With PBEsol on HSE06 geometries, we obtain for nickel substituting for hafnium in m-HfO$_{2}$ (charge +2, spin 1, about C1 symmetry, nucleus: O with 3 Hf at 2.02 to 2.18 Å, 2.76 Å from the atom with the most spin) (remark: a lower, rearranged state exists) a Fermi contact hyperfine coupling a$_{iso}$ of ¹⁷O of -3.34 MHz, an axial component of the ¹⁷O hyperfine tensor, (A∥ − A$_{iso}$)/2 of -6.59 MHz and a Voronoi atomic spin population ρ of 0.086 electrons.

Calculations on sulfur substituting for oxygen in alpha-quartz SiO$_{2}$ (space group P3$_{2}$21) (charge +1, spin 1/2, about C1 symmetry, nucleus: O with 2 Si at 1.62 Å, 3.31 Å from the atom with the most spin) with DD-PBE0 on HSE06 geometries yield a Fermi contact hyperfine coupling a$_{iso}$ of ¹⁷O of -5.57 MHz, an axial component of the ¹⁷O hyperfine tensor, (A∥ − A$_{iso}$)/2 of -1.74 MHz, an e²qQ/h for ¹⁷O of -5.37 MHz and a Voronoi atomic spin population ρ of 0.013 electrons.

With hybrid DFT (HSE06), we obtain for Ir on Ga's site in InGaZnO4 (space group P2/m) (Ga and Zn ordered in rows, charge +3, spin 1/2, about Cs symmetry, nucleus: O with 1 Ir at 1.92 Å and 3 In at 2.30 to 2.33 Å, 1.92 Å from the atom with the most spin) a Fermi contact hyperfine coupling a$_{iso}$ of ¹⁷O of -9.15 MHz, an axial component of the ¹⁷O hyperfine tensor, (A∥ − A$_{iso}$)/2 of -18.7 MHz, an e²qQ/h for ¹⁷O of -5.57 MHz, an EFG asymmetry parameter η of 0.64, a Voronoi atomic spin population ρ of 0.107 electrons and a s-projected spin magnetization within the atom's PAW sphere of 0.002 electrons.

With r2SCAN on HSE06 geometries, we obtain for carbon substituting for aluminum neighboring an oxygen interstitial in α-Al$_{2}$O$_{3}$ (charge 0, spin 1/2, about C1 symmetry, nucleus: O with 1 C at 1.20 Å, part of the defect, 1.84 Å from the atom with the most spin) (remark: this charge is never the stable one; in a test radical the isotropic part was over 25% off the all-electron value) a Fermi contact hyperfine coupling a$_{iso}$ of ¹⁷O of -131 MHz and an axial component of the ¹⁷O hyperfine tensor, (A∥ − A$_{iso}$)/2 of -48.1 MHz.

Calculations on a carbon interstitial defect in monoclinic ZrO$_{2}$ (charge +1, spin 1/2, about C1 symmetry, nucleus: O with 4 Zr at 2.10 to 2.26 Å, 2.57 Å from the atom with the most spin) with hybrid DFT (HSE06) (remark: this charge is never the stable one) yield a Fermi contact hyperfine coupling a$_{iso}$ of ¹⁷O of -15.9 MHz, an axial component of the ¹⁷O hyperfine tensor, (A∥ − A$_{iso}$)/2 of -2.75 MHz, an e²qQ/h for ¹⁷O of -0.96 MHz, an EFG asymmetry parameter η of 0.33, a Voronoi atomic spin population ρ of 0.019 electrons and a s-projected spin magnetization within the atom's PAW sphere of 0.002 electrons.